According to r²SCAN, orthorhombic Ti<sub>2</sub>Sn<sub>3</sub>O<sub>10</sub> in Cmm2, #35 has a formation energy per atom of -2.4 eV per atom.